HSE06 on r2SCAN geometries run on In-Ga-Zn oxide (amorphous, 3:2:1 metal atomic ratio), O atom (bonded to 1 In and 2 Ga; 3.45 Å from the defect) at an O vacancy (charge +2; the missing O was bonded to 3 In and 1 Ga; nearest metals In at 2.3 Å, In at 2.4 Å, Ga at 2.4 Å, In at 2.5 Å and Ga at 3.7 Å) (remark: such values missed their lab check; a learned potential made the glass; the sign means little, as η is near 1) finished: ¹⁷O QCC (C_Q) = 4.13 MHz
r²SCAN run on a-InZnO (In:Zn = 1:5), O atom (bonded to 4 Zn; 2.91 Å from the defect) at an O vacancy holding two H (charge +2; as one H on metal and a hydroxyl; the missing O was bonded to 2 In and 2 Zn; nearest metals Zn at 1.8 Å, In at 2.4 Å, In at 2.4 Å, Zn at 2.8 Å and Zn at 3.6 Å) (remark: not checked against measurements; a learned potential made the glass; without the cell's charged background, about 0.2 eV higher per unit of positive charge; with the core hole its sign may differ) finished: O 1s XPS binding energy shift (initial-state approximation) referenced to the mean of all O sites in the defect-free film = 0.02 eV, defect-induced initial-state shift in the O 1s binding energy of the same atom = 0.00 eV
r2SCAN+rVV10 on rescaled rev-vdW-DF2 geometries run on subsurface interstitial Cl under the Sc-terminated ScSi(010) surface, axes c < a < b, 1.7 Cl atoms/nm², most stable site 2.15 to 4.3 Å deep (remark: the same calculation in rev-vdW-DF2 missed its lab check on pure metals; metastable, as a structure with a displaced host atom lies over 1 eV lower) finished: formation energy of absorbed chlorine from HCl(g) with ½ H₂(g) as byproduct (negative means exothermic) = 1.88 eV, energy relative to the adsorbed state Cl* = 4.48 eV
HSE06 (relaxed in HSE06) run on F on O's site in amorphous In-Ga-Zn oxide (In:Ga:Zn = 2:1:1), at an O site originally bonded to Ga at 1.87 Å, In at 2.10 Å, In at 2.25 Å (remark: a learned potential made the glass; not checked against measurements; one site in one model) finished: Fermi level, counted upwards from the conduction band minimum, at which the ion takes two electrons and parts into a neutral O vacancy and a distant ion (charge +1) = 0.78 eV
r2SCAN-D4/SMD//B3LYP-D4 run on wet-etch step in which aqueous HF₂⁻ breaks the Ge-Si bond of the SiGe cluster model GeH₂F-SiH₃, 3 further explicit waters, etchant at 1 mol/L, associative path (remark: this method missed its lab check; the change with temperature is unreliable; rough, as its top isn't a saddle; ωB97M-V's barriers for Ge and SiGe are far above those from measured etch rates) finished: log10 of the per-bond transition state theory rate in s⁻¹ at 80 °C in 1 M etchant = -10.1
HISS run on O vacancy with added F near the Al₂O₃/As-terminated GaAs(001) interface, 1.8 Å into the amorphous Al2O3 from interface 1, the upper As-terminated (001) face of GaAs against Al2O3 (remark: one site in one model; includes a wider rearrangement of the stack; its depth differs with its charge; not checked against measurements) finished: binding energy of F relative to a free F atom (positive if bound), charge state -1 before and after binding = 6.49 eV, BE w.r.t. free F atom (positive = bound, midgap E_F in GaAs) = 5.62 eV, energy cost of removing the bound F as a free atom with E_F at the conduction band edge of GaAs = 6.43 eV
r2SCAN with half a core hole run on a-InZnO (In:Zn = 1:3), O atom (neighbours Zn at 1.90 Å (which has 4 O), Zn at 1.95 Å (4 O), Zn at 1.97 Å (4 O), Zn at 2.05 Å (4 O)), defect-free, quenched sample 7, 1 eV broadening, energy scale calibrated to ZnO's measured peak (remark: such values missed their lab check; a learned potential made the glass) finished: X-ray absorption onset E_onset at the O K edge (0.25 Mb criterion) = 532.06 eV, centroid energy of the O K-edge absorption spectrum between 528 and 548 eV = 539.01 eV, energy of the 1st of 3 peaks in the oxygen K-edge X-ray absorption spectrum = 535.5 eV, energy of the 2nd of 3 maxima in the oxygen K-edge X-ray absorption spectrum = 537.3 eV, O K-edge XANES peak position (peak 3 of 3) = 540.3 eV
r2SCAN+rVV10 run on clean InN(0001) with a 2×2 In-adatom reconstruction, reaction NH3(g) → NH2* + H* (dissociative adsorption; NH2 goes to the In rest atom and H to the In adatom) at an adatom and the nearest rest atom (bare In and bare In), 1.30 nm² cell (remark: this method missed its lab check on barriers; its electronic state is in doubt; the path was followed in a higher electronic state) finished: barrier for the reverse reaction = 1.59 eV
G0W0@ωB97X-D3(BJ)//ωB97X-D3(BJ) run on gaseous Fe(CO)3(N2), name: tricarbonyl(dinitrogen)iron (remark: not checked against measurements) finished: ionisation energy of occupied level 13, counted from the highest, degenerate levels grouped = 18.6 eV, ionisation energy of occupied level 14, counted from the highest, degenerate levels grouped = 19.0 eV, ionisation energy of occupied level 15, counted from the highest, degenerate levels grouped = 20.5 eV, ionisation energy of occupied level 16, counted from the highest, degenerate levels grouped = 34.6 eV, ionisation energy of occupied level 17, counted from the highest, degenerate levels grouped = 35.6 eV
HSE06-D3(BJ)//r2SCAN+rVV10 run on hydroxylated α-cristobalite SiO₂(101) (single silanols, 4.9 OH/nm²), reaction O-SiHMe(OEt)* + H2O → O-SiHMe(OH)* + EtOH (co-reactant's ligand exchange; following O-H* + SiHMe(OEt)2 → O-SiHMe(OEt)* + EtOH; the grafted Si is bonded to one O of the surface), 1.63 nm² cell finished: calculated band gap of the thin slab before the reaction step (surface states included) = 7.00 eV, highest occupied level of the slab relative to the vacuum level before the reaction = -7.96 eV, vacuum-referenced LUMO level of the slab prior to the reaction = -0.96 eV, calculated thin-slab band gap with surface states for the activated complex = 6.13 eV, calculated post-reaction bandgap of the thin slab with surface states included and any volatile product desorbed = 7.32 eV, highest occupied orbital energy E_HOMO of the reacted slab (vacuum level at zero, any gaseous product desorbed) = -8.62 eV
PBEsol run on Pt (platinum) (Fm3̄m), freestanding 1.13-nm-thick (111)-oriented thin film, 5 atomic layers, with 7.5 N atoms/nm² adsorbed in an ordered layer on the top face, 300 K, current along [10-1] (remark: not checked against measurements; the adsorbed layer is unstable against desorbing as molecules) finished: Sharvin conductance per unit width with E_F shifted by -0.2 eV = 19.4 G₀/nm, Sharvin conductance per unit width with E_F shifted by -0.1 eV = 20.2 G₀/nm, Sharvin conductance per unit width with E_F shifted by +0.1 eV = 16.0 G₀/nm, Sharvin conductance per unit width with E_F shifted by +0.2 eV = 13.5 G₀/nm
r2SCAN+rVV10 run on m-ZrO₂(1̄11) fluorinated to 18.0 F per nm², reaction ZrCl3* + F* + HCl(g) → ZrCl4* + HF(g) at a top Zr atom (originally bonded to 6 F; already out on the surface, 6.4 Å from its lattice site), in a rebuilt form of the surface, 1.33 nm² cell (remark: not checked against measurements; a state may be metastable; the surface has many rebuilt forms, and lower ones may exist; the surface is metastable, as it has a lower form) finished: ligand uptake energy (negative = exothermic) = 0.50 eV